Q: What does optB88-vdW give for InGa5NPBi4 (Pmm2) (on the lattice of InGa5NPSb4)?
A: The near-Fermi-level density of states (DOS, window half-width ≈ 0.4 eV) is 0.126 states/eV per atom.

Task: estimate the r2SCAN+SOC result for Cd4SnTe5 (I4/mmm).
Answer: mean atomic volume 28.9 A^3/atom

Q: What does r2SCAN give for Ga3Mg6SiGe2 (C2)?
A: The mean atomic volume is 19.5 A^3/atom.

Q: What does DD-RSH-CAM give for Zn5CdS4Se2 (P3m1) (at 2 GPa)?
A: The calculated bandgap is 3.21 eV.

Q: What does LDA give for BeZn2O3 (Cmc21) (remark: doubtful: it includes the strain energy of another functional's geometry)?
A: The BeO–ZnO mixing energy (P63mc endmembers as reference) is 15.69 meV per atom.

Q: What does HSE06 give for NaTe (R3m)?
A: The calculated bandgap is 0.91 eV.

Q: What does LDA give for strontium hexafluoroplumbate(IV) (Fm-3m)?
A: The average electron effective mass is 0.87 m_0.

Task: estimate the r2SCAN result for Al5MoTi2 (Pmmm).
Answer: near-Fermi-level density of states (DOS, window half-width ≈ 0.2 eV) 0.570 states/eV per atom

Q: What does PBEsol give for In2YKI5Cl (P1) (remark: doubtful: two programs disagree under PBEsol)?
A: The average electron effective mass is 1.63 m_0.

Task: estimate the r2SCAN result for Ga3InAs4 (Pmm2) (remark: without LO-TO splitting).
Answer: highest-frequency Γ mode without LO–TO splitting 264 cm-1

Task: estimate the PBEsol result for GaBAl4N6 (Cm).
Answer: static εr 9.4

Task: estimate the PBEsol result for ZnPt2Ni (P4/mmm) (on the lattice of NiCu2Zn).
Answer: mean nearest-neighbour distance 2.505 Å and average distance from the Pt site to its 12 nearest neighbors 2.529 Å